DFT results

C2H7GdO8S (P-1), (001) surface, ending in H over H by r2SCAN+rVV10 -> magnetization integrated within the sphere around each topmost Gd atom 6.89 Bohr magnetons
Cr(BF4)2 (C2/c), (10-1) surface, ending in F over F and B by r2SCAN+U -> magnetization integrated within the sphere around each topmost Cr atom 3.15 Bohr magnetons
ScCrO3 (Pnma), (100) surface, ending in 2 O over ScO by r2SCAN+U -> magnetization integrated within the sphere around each topmost Cr atom 2.27 Bohr magnetons
Heusler Co2ZrSn (Fm-3m), (111) surface, ending in half a plane of Zr over Co by r2SCAN -> magnetization integrated within the sphere around each topmost Co atom 1.36 Bohr magnetons
(001)-oriented orthorhombic BaCu₂Ge₂O₇ surface (#62), 2 O termination above 2 Cu by r2SCAN -> magnetization integrated within the sphere around each topmost Cu atom 0.50 Bohr magnetons
(100)-oriented monoclinic FeB₄O₇ surface (#11), BO termination above 3 O by r2SCAN+U -> magnetization integrated within the sphere around each topmost Fe atom 3.45 Bohr magnetons
Ag2CrO2 (P-3m1), (10-10) surface, ending in AgO over Cr by r2SCAN -> magnetization integrated within the sphere around each topmost Cr atom 2.17 Bohr magnetons
LaCo5P3 (Cmcm), (130) surface, ending in P (out of Co2P) over half a plane of La, 2 Co, 2 Co (out of Co2P) and 2 P by r2SCAN -> magnetization integrated within the sphere around each topmost Co atom 1.13 Bohr magnetons
(110)-oriented orthorhombic Ca₃Mn₂O₇ surface (#36), O (out of CaO) termination above Ca (out of CaO) and O by r2SCAN+U -> magnetization integrated within the sphere around each topmost Mn atom 2.38 Bohr magnetons
orthorhombic iridium tetrafluoride (IrF₄) (#43), (010) face, half a layer of F termination above half a layer of F and Ir by r2SCAN -> magnetization integrated within the sphere around each topmost Ir atom 0.66 Bohr magnetons
MnCuAs (Pnma), (001) surface, ending in Mn over As by r2SCAN -> magnetization integrated within the sphere around each topmost Mn atom 4.03 Bohr magnetons
(010)-oriented monoclinic Mn₆N surface (#12), half a layer of Mn₂N termination above 2 Mn by r2SCAN -> magnetization integrated within the sphere around each topmost Mn atom 3.40 Bohr magnetons
Co2NbSn (Fm-3m), (111) surface, ending in half a plane of Sn over Co by r2SCAN -> magnetization integrated within the sphere around each topmost Co atom 1.30 Bohr magnetons
(110)-oriented orthorhombic Ni₃Pt surface (#47), Ni₃Pt termination above Ni₃Pt by r2SCAN -> magnetization integrated within the sphere around each topmost Ni atom 0.95 Bohr magnetons, magnetization integrated within the sphere around each topmost Pt atom 0.31 Bohr magnetons
AgTa2F12 (P-1), (100) surface, ending in F over 2 F by r2SCAN+rVV10 -> magnetization integrated within the sphere around each topmost Ag atom 0.61 Bohr magnetons
GdO2 (C2/m), (110) surface, ending in O over Gd by r2SCAN -> magnetization integrated within the sphere around each topmost Gd atom 6.81 Bohr magnetons